Simulation summary

TlZrTe2 [R3m], (0001) surface / r2SCAN+rVV10 / surface energy: 0.35 J/m2
DyAsO4 [I41/amd] / r2SCAN / formation energy: -2.65 eV/atom